DFT results

We ran SCAN on the Si_Ge defect (9-fold site) in Rh6LaGe4 [P-6m2, No. 187] (with 25% silicon) and found that its N(E) within ~0.4 eV of EF is 0.359 states/eV per atom.
When the neutral Vac_Al defect (site 2 of 3) in Al3CuTi2 [P3m1, No. 156] (24-atom supercell) is calculated with PBEsol, the N(E) within ~0.4 eV of EF is 0.704 states/eV per atom.
We ran DD-PBE0 on the neutral Vac_Ge defect (site 1 of 2) in ordered Ge0.75Si0.25C [P-6m2, No. 187] (32-atom supercell) (remark: doubtful: the moment doesn't fit the electron count, so bands are partly filled on this k-mesh) and found that its total magnetic moment per cell is 1.5 Bohr magnetons and its maximum spin magnetic moment on a single atom is 0.244 Bohr magnetons.
We ran LDA on the (11-20) face of CuSrGe [P63/mmc, No. 194] (4.1 Å thick film) and found that its N(E) within ~0.2 eV of EF is 1.188 states/eV per atom.
We ran PBEsol on the neutral Vac_Co defect in B2 FeCo [Pm-3m, No. 221] (32-site supercell, μ_Fe at the Fe-rich limit) and found that its formation energy E_f is 1.57 eV.
When the neutral Vac_Hf defect in NiHf4Si [P4/mcc, No. 124] (24-atom cell, μi = μi(pure element)) is calculated with PBEsol, the formation energy E_f is 3.33 eV.
We ran vdW-DF-cx on the (010) face of Al3Ag4 [Cm, No. 8] (7.4 Å thick film) and found that its N(E) within ~0.2 eV of EF is 0.319 states/eV per atom.
We ran PBEsol on GaRh2Ta [P4/mmm, No. 123] and found that its cell volume per atom is 14.4 Å^3/atom.